Computed values

Compound; Symmetry; System; Functional; Remark; Result
NbTl2CsTe4 (100) surface; I-42m; slab thickness = 12.3 Å; DFT-r2SCAN; -; electron affinity 3.98 eV
YLaSeS (11-20) surface; R3m; slab thickness = 8.0 Å; DFT-r2SCAN; -; work function 2.46 eV
Ag2CaLi2As2 (10-11) surface; R-3m; slab thickness = 3.7 Å; DFT-PBEsol; -; surface energy 1.06 J/m2
SnGaAu2La; P4/nmm; -; DFT (LDA); -; density of states within about 0.2 eV of the Fermi level 0.395 states/eV per atom
CuAuF6; P21/c; -; DFT-HSE06; doubtful: it includes the strain energy of another functional's geometry; energy of formation -1.07 eV/atom
GaIn4P4As (100) surface; I-4m2; slab thickness = 8.2 Å; HISS+SOC; -; theoretical smallest direct gap 2.112 eV
SnCd2O4; Pbam; Ge(Cd), Ge doping level: 25%; DFT-PBEsol; -; "theoretical widest gap near the Fermi level 0.535 eV; theoretical gap between filled and empty levels 0.535 eV"
Mg2TiRh4In; P4/mmm; -; r2SCAN+D3(BJ); -; density of states within about 0.4 eV of the Fermi level 0.258 states/eV per atom
Mo3V8Ti; P3m1; -; HISS; -; density of states within about 0.4 eV of the Fermi level 0.393 states/eV per atom
Nb2Cd2O7; C2/m; -; SOGGA11-X; -; median energy of the optical transitions 11.40 eV
NbW3S7Se; Cm; neutral S vacancy (site 6 of 7), 24-atom cell; HSE06+D3(BJ); -; density of states within about 0.4 eV of the Fermi level 0.119 states/eV per atom
PtCo3Pd4Fe; Cm; -; DFT-r2SCAN; -; net moment 1.24 μB/atom
La6P5S (010) surface; C2/m; slab thickness = 18.9 Å; DFT-PBEsol; -; surface energy 1.42 J/m2
Rh3Pu (111) surface; Pm-3m; slab thickness = 11.4 Å; DFT-r2SCAN; -; "mean distance to the nearest neighbour 2.742 Å; distance between the film's outermost nuclei 9.516 Å; shortest distance between two atoms 2.699 Å"
BaAu2GaGe; I-4m2; -; LAK; -; density of states within about 0.4 eV of the Fermi level 0.428 states/eV per atom
chalcopyrite CuGaSe2; I-42d; Mo substituting for Cu, 1 in 8; DFT-r2SCAN; -; "lattice constant a 5.641 Å; lattice constant c 11.19 Å; mean distance from the doped site to its 4 nearest neighbours 2.433 Å; change in volume per atom 2.046 %"
Ba3Mo2O9; R-3c; -; DFT-HSE06; -; theoretical band gap 4.34 eV
Zn4Ni3; P63/m; Au(Zn) (next to 9 Ni and 3 Zn), on 1 of 16 sublattice sites; DFT-PBEsol; -; density of states within about 0.4 eV of the Fermi level 0.608 states/eV per atom
Cd3Mg3S4Te2; P3m1; I(Te) (next to 1 Cd and 3 Mg), on 1 of 8 sublattice sites; DFT-r2SCAN; -; "lattice constant a 4.261 Å; lattice constant c 21.02 Å; mean distance from the doped site to its 4 nearest neighbours 2.977 Å; change in volume per atom 1.086 %"
Ga2AlCu4BS8; C2; -; DFT-r2SCAN; -; energy of formation -0.70 eV/atom
AgAu4Mn (101) surface; P4/mmm; slab thickness = 12.5 Å; vdW-DF-C09; "not the ground state; doubtful: it includes the strain energy of another functional's geometry"; surface energy 1.89 J/m2
PdPt3Ge2; Pmc21; -; r2SCAN+SOC; doubtful: it includes the strain energy of another functional's geometry; energy of formation -0.39 eV/atom
Pt3Sn4; C2/m; (110) surface, 8.0 Å film; MS-PBEl; doubtful: it includes the strain energy of another functional's geometry; surface energy 1.06 J/m2
MgCaF4; P4/mmm; -; rSCAN; -; hole mass (harmonic mean over directions) 1.960 m_e